Simulation summary

We ran r2SCAN on bcc-Mo(110)/TiN/bcc-Mo(110) with a roughly 10 Å melt-quenched TiN layer (3 small samples computed, value for the lowest in energy, bottom layer written first and top layer last, close-packed atomic rows parallel) (remark: this method missed its lab check; a learned potential made the glass; the film has reacted with the leads) and found that its rigid-separation work at the weakest cleavage plane is 4.89 J/m², its relaxed work of separation at the weakest rigid cut is 3.26 J/m², its rigid W_sep of the interface between lower Mo and TiN is 6.79 J/m² and its rigid work of separation between the TiN and the upper Mo is 4.99 J/m².
We ran RPBE on the Al-terminated θ-CuAl2(110) / about 5 Å of melt-quenched TiN / Al-terminated θ-CuAl2(110) junction (3 small samples computed, value for the lowest in energy, bottom layer written first and top layer last, close-packed atomic rows parallel) (remark: the same calculation in r2SCAN missed its lab check; a learned potential made the glass; the film has reacted with the leads) and found that its rigid-separation work at the weakest cleavage plane is 2.06 J/m², its relaxed work of separation at the weakest rigid cut is 1.96 J/m², its rigid work of separation (between the lower CuAl2 and the TiN) is 2.38 J/m² and its rigid work of separation (between the TiN and the upper CuAl2) is 2.25 J/m².